DFT results

We ran DD-r2SCAN on the complex formed by Si on the Ga site and Te on the P site in cubic gallium(III) phosphide (energetically preferred configuration in each charge state) (remark: not checked against measurements) and found that its lowest principal value of the elastic dipole (positive if it expands the crystal) (charge 0) is 5.7 eV, its middle principal value of the elastic dipole (positive if it expands the crystal) (charge 0) is 5.7 eV and its highest principal value of the elastic dipole (positive if it expands the crystal) (charge 0) is 10.2 eV.
We ran r²SCAN on Sc on Zr's site next to Sc on Zr's site in monoclinic ZrO2 in P21/c (in its lowest form at each charge) (remark: not checked against measurements) and found that its lowest principal value of the elastic dipole (positive if it expands the crystal) (charge 0) is -5.2 eV, its middle principal value of the elastic dipole (positive if it expands the crystal) (charge 0) is -1.8 eV and its highest principal value of the elastic dipole (positive if it expands the crystal) (charge 0) is 3.2 eV.
We ran HSE06 on the complex formed by Al on the Si site and a vacancy on the Si sublattice in 3C-silicon carbide (in the lowest-lying minimum on its diffusion path) (remark: the pair may not be bound; not checked against measurements) and found that its lowest principal value of the elastic dipole (positive if it expands the crystal) (charge -1, Fermi level at the valence band top) is -19.1 eV, its middle principal value of the elastic dipole (positive if it expands the crystal) (charge -1, Fermi level at the valence band top) is -18.1 eV and its highest principal value of the elastic dipole (positive if it expands the crystal) (charge -1, Fermi level at the valence band top) is 11.3 eV.
When Hg on the Ga site in CuAu-I ordered In0.5Ga0.5As (atomically ordered alloy, global-minimum geometry for each charge state q) is calculated with DD-r2SCAN (remark: not checked against measurements), the lowest principal value of the elastic dipole (positive if it expands the crystal) (charge -1, Fermi level at the valence band top) is 3.7 eV, the middle principal value of the elastic dipole (positive if it expands the crystal) (charge -1, Fermi level at the valence band top) is 3.7 eV and the highest principal value of the elastic dipole (positive if it expands the crystal) (charge -1, Fermi level at the valence band top) is 5.4 eV.
When the complex formed by F on the O site and Sr on the Hf site in orthorhombic hafnia in Pca2_1 (energetically preferred configuration in each charge state) is calculated with DD-r2SCAN (remark: not checked against measurements), the lowest principal value of the elastic dipole (positive if it expands the crystal) (charge -3, Fermi level at the valence band top) is 15.6 eV, the middle principal value of the elastic dipole (positive if it expands the crystal) (charge -3, Fermi level at the valence band top) is 22.2 eV and the highest principal value of the elastic dipole (positive if it expands the crystal) (charge -3, Fermi level at the valence band top) is 34.1 eV.
When the complex formed by Mg on the Si site and P on the Si site in β-silicon nitride in P6_3/m (energetically preferred configuration in each charge state) is calculated with DD-r2SCAN (remark: the supercell may bias an open shell's anisotropy; not checked against measurements), the lowest principal value of the elastic dipole (positive if it expands the crystal) (charge +1, Fermi level at the valence band top) is 9.3 eV, the middle principal value of the elastic dipole (positive if it expands the crystal) (charge +1, Fermi level at the valence band top) is 11.1 eV and the highest principal value of the elastic dipole (positive if it expands the crystal) (charge +1, Fermi level at the valence band top) is 13.1 eV.
When B on Ga's site next to a vacancy of Ga in zinc-blende GaSb in F-43m (in the lowest form on its migration path) is calculated with HSE06 (remark: not checked against measurements), the lowest principal value of the elastic dipole (positive if it expands the crystal) (charge -3, Fermi level at the valence band top) is -15.9 eV, the middle principal value of the elastic dipole (positive if it expands the crystal) (charge -3, Fermi level at the valence band top) is -15.7 eV and the highest principal value of the elastic dipole (positive if it expands the crystal) (charge -3, Fermi level at the valence band top) is -13.5 eV.
When Mn on Ga's site next to a vacancy of N in wurtzite GaN in P63mc (in its lowest form at each charge) is calculated with r²SCAN (remark: not checked against measurements), the lowest principal value of the elastic dipole (positive if it expands the crystal) (charge +1, Fermi level at the valence band top) is -8.6 eV, the middle principal value of the elastic dipole (positive if it expands the crystal) (charge +1, Fermi level at the valence band top) is 2.1 eV and the highest principal value of the elastic dipole (positive if it expands the crystal) (charge +1, Fermi level at the valence band top) is 2.7 eV.